Simulation summary

| crystal | space group | theory | remark | ΔE_mix vs. Cmc21 Ag2HgSI2 and Cmc21 Ag2HgSeI2 [meV atom⁻¹] |
|---|---|---|---|---|
| monoclinic Hg2Ag4SeSI4 | Cm | HSE06 hybrid DFT | doubtful: it includes the strain energy of another functional's geometry | 0.458 |